Computed values

r²SCAN+rVV10 gives monoclinic C22H14O3 (Cc, no. 9) a Bader partial charge averaged over H sites of 0.07 e.
DFT-r2SCAN predicts that orthorhombic Al3Fe2Mn (Pmmm, no. 47) has a Bader partial charge averaged over Mn sites of -0.52 e, a Bader partial charge averaged over Fe sites of -0.93 e and a Bader partial charge averaged over Al sites of 0.79 e.
DFT-r2SCAN predicts that Sc3MgPd2 (P4/mmm) has a Bader partial charge averaged over Mg sites of -0.24 e.
r²SCAN+rVV10 gives monoclinic BiCeK2Te4 (P2/m, no. 10) a Bader partial charge averaged over K sites of 0.79 e, a Bader partial charge averaged over Ce sites of 1.72 e, a Bader partial charge averaged over Bi sites of 0.92 e and a Bader partial charge averaged over Te sites of -1.05 e.